{"formula": "Cs2Ag3ZrF12", "sg": "R-3m", "xc": "r²SCAN", "density [g/cm³]": 4.40, "cohesive energy [eV/atom]": 3.92}
{"formula": "Pb2BaI6", "sg": "R-3", "xc": "r2SCAN+rVV10", "density [g/cm³]": 5.36, "energy above competing phases [meV/atom]": 38, "cohesive energy [eV/atom]": 3.05}
{"formula": "Rh4U3Ge4", "sg": "Cm", "xc": "r²SCAN", "density [g/cm³]": 10.73, "energy above competing phases [meV/atom]": 208, "cohesive energy [eV/atom]": 5.40, "states at Fermi level [per eV per atom]": 0.70}
{"formula": "KV3O12Se2", "sg": "P63", "xc": "r2SCAN+rVV10", "density [g/cm³]": 3.71, "energy above competing phases [meV/atom]": -13, "cohesive energy [eV/atom]": 5.05}
{"formula": "Mo3LiS3", "sg": "P63/m", "xc": "r²SCAN", "density [g/cm³]": 4.54, "energy above competing phases [meV/atom]": 78, "cohesive energy [eV/atom]": 4.73}
{"formula": "ZnAuCa", "sg": "Pnma", "xc": "GGA-PBE", "density [g/cm³]": 7.69, "energy above competing phases [meV/atom]": -39, "cohesive energy [eV/atom]": 2.65, "states at Fermi level [per eV per atom]": 0.54}
{"formula": "MnScH4", "sg": "P4/mmm", "xc": "r²SCAN", "density [g/cm³]": 3.53, "energy above competing phases [meV/atom]": 34, "cohesive energy [eV/atom]": 3.15, "states at Fermi level [per eV per atom]": 0.19}
{"formula": "NiYC2", "sg": "Amm2", "xc": "r²SCAN", "density [g/cm³]": 5.88, "energy above competing phases [meV/atom]": -69, "cohesive energy [eV/atom]": 6.44, "states at Fermi level [per eV per atom]": 0.27}
{"formula": "MoWB4", "sg": "P-6m2", "xc": "r²SCAN", "density [g/cm³]": 9.79, "cohesive energy [eV/atom]": 6.79, "states at Fermi level [per eV per atom]": 0.24}
{"formula": "GaRh2Nb2Sb", "sg": "I-42d", "xc": "r²SCAN", "density [g/cm³]": 8.68, "energy above competing phases [meV/atom]": 3, "cohesive energy [eV/atom]": 5.47}
{"formula": "LiAs4O6Cl", "sg": "R-3m", "xc": "r2SCAN+rVV10", "density [g/cm³]": 3.43, "energy above competing phases [meV/atom]": 221, "cohesive energy [eV/atom]": 3.91}
{"formula": "SrHBr", "sg": "P4/nmm", "xc": "r²SCAN", "density [g/cm³]": 4.28, "energy above competing phases [meV/atom]": -46, "cohesive energy [eV/atom]": 3.43, "experimental value": "density 4.24 g/cm³ (PbFCl type)"}
{"formula": "Ca5MgB2N6", "sg": "Pmm2", "xc": "r²SCAN", "density [g/cm³]": 2.77, "energy above competing phases [meV/atom]": 67, "cohesive energy [eV/atom]": 4.98}
{"formula": "NiCa2Si2", "sg": "Cmcm", "xc": "r²SCAN", "density [g/cm³]": 3.05, "energy above competing phases [meV/atom]": 63, "cohesive energy [eV/atom]": 4.18, "states at Fermi level [per eV per atom]": 0.49}
{"formula": "TaKN2", "sg": "Pna21", "xc": "r2SCAN+rVV10", "density [g/cm³]": 5.66, "energy above competing phases [meV/atom]": -233, "cohesive energy [eV/atom]": 5.85}
{"formula": "KTlO2", "sg": "I-42d", "xc": "r²SCAN", "density [g/cm³]": 6.11, "energy above competing phases [meV/atom]": 82}